Simulation summary

When KCo4(PO4)3 [#58] is calculated with r²SCAN+U, the K 3p electron count per atom (filled states) is 6.0, the band center ε_3p − E_VBM of occupied K states is -12.02 eV, the Co 3d electron count per atom (filled states) is 7.2, the band center ε_3d − E_VBM of occupied Co states is -2.71 eV, the P 3p electron count per atom (filled states) is 1.0 and the band center ε_3p − E_VBM of occupied P states is -6.03 eV.

We ran r²SCAN on PuMn2Si2 (plutonium manganese silicide) [#139] and found that its Si 3p electron count per atom (filled states) is 3.0 and its EF-referenced center of mass of the occupied Si 3p partial DOS is -3.25 eV.

When Sr3Ga2S6 (strontium gallium sulfide) [#15] is calculated with r²SCAN, the Ga 4s electron count per atom (filled states) is 0.9, the band center ε_4s − E_VBM of occupied Ga states is -7.44 eV, the Ga 4p electron count per atom (filled states) is 1.8, the S 3p electron count per atom (filled states) is 5.0 and the band center ε_3p − E_VBM of occupied S states is -1.65 eV.

We ran r²SCAN on CeRhC2 (cerium rhodium carbide) [#78] and found that its Ce 5d electron count per atom (filled states) is 1.8, its EF-referenced center of mass of the occupied Ce 5d partial DOS is -3.65 eV, its Ce 4f electron count per atom (filled states) is 1.2, its EF-referenced center of mass of the occupied Ce 4f partial DOS is -0.40 eV, its Rh 4d electron count per atom (filled states) is 8.0 and its EF-referenced center of mass of the occupied Rh 4d partial DOS is -3.11 eV.

When the Ag-Zn-Ga compound Ag4Zn2Ga5 [#12] is calculated with r²SCAN, the Ga 4p electron count per atom (filled states) is 2.3 and the EF-referenced center of mass of the occupied Ga 4p partial DOS is -4.07 eV.

When CaOs2O6 (calcium osmium oxide) [#162] is calculated with r²SCAN, the Os 5d electron count per atom (filled states) is 5.3, the band center ε_5d − E_VBM of occupied Os states is -4.29 eV, the O 2p electron count per atom (filled states) is 4.9 and the band center ε_2p − E_VBM of occupied O states is -4.22 eV.

We ran r²SCAN+rVV10 on K4HgSb2 (potassium mercury antimonide) [#166] and found that its Sb 5p electron count per atom (filled states) is 4.6 and its band center ε_5p − E_VBM of occupied Sb states is -0.76 eV.

We ran r²SCAN on Y2Pd2Sn [C2/c] and found that its Y 4d electron count per atom (filled states) is 1.9, its EF-referenced center of mass of the occupied Y 4d partial DOS is -2.49 eV, its Pd 4d electron count per atom (filled states) is 9.3, its EF-referenced center of mass of the occupied Pd 4d partial DOS is -3.54 eV, its Sn 5s electron count per atom (filled states) is 1.3 and its EF-referenced center of mass of the occupied Sn 5s partial DOS is -8.03 eV.